crystal; space group; case; theory; remark; magnetic moment [μB/atom]
Mn3Sn; P63/mmc; -; PBEsol+SOC; -; 1.25
SnCu3O4; Pc; -; optPBE-vdW; -; 0.13
Co7LiCu4; Pmm2; -; r2SCAN; -; 1.02
MnRhAs; P-62m; spins up-up-down; AM05; -; 0.34
Ti2Co3Al; P4/mmm; -; TPSS; -; 0.35
CrAg3; I4/mmm; -; r2SCAN+rVV10; -; 0.00
ScTi2NiO6; R3; -; revTPSS; -; 0.10
Sr2LuFeO6; Fm-3m; +1% biaxial strain in the (001) plane; r2SCAN; not the ground state; 0.30